Simulation summary

Calculations on Hf2N2S in P-3m1 with r²SCAN yield an electron effective mass in the ab plane of 0.37 mₑ and an electron effective mass along c of 0.78 mₑ.
Calculations on triclinic TlCrH<sub>2</sub>Cl<sub>8</sub> in #2 with r2SCAN+U+rVV10 yield an electron effective mass m<sub>e</sub>* at 14° from c of 0.60 mₑ, an electron effective mass at 14° from [110] of 0.78 mₑ and an electron effective mass at 5° from [1−10] of 5.0 mₑ.
With r²SCAN, we obtain for Cu2CdGeSe4 in Pmn21 an electron effective mass along c of 0.064 mₑ, an electron effective mass along the a axis of 0.066 mₑ and an electron effective mass along b of 0.069 mₑ.
Calculations on K2Cu2NpTe4 in C2/m with r2SCAN+rVV10 yield an electron effective mass along a direction 2° from [100] of 1.3 mₑ, an electron effective mass along b of 6.2 mₑ and an electron effective mass at 2° from the normal to the ab plane of 25 mₑ.